DFT results

When La on Al's site in α-Al2O3 [R-3c] (charge +1, spin 1/2, about C1 symmetry, nucleus: Al with 6 O at 1.84 to 1.98 Å, 1.88 Å from the atom with the most spin) is calculated with PBEsol on HSE06 geometries (remark: the isotropic part lacks core polarization), the ²⁷Al isotropic hyperfine coupling constant is -7.98 MHz and the b(²⁷Al) = (A∥ − A_iso)/2 is 0.57 MHz.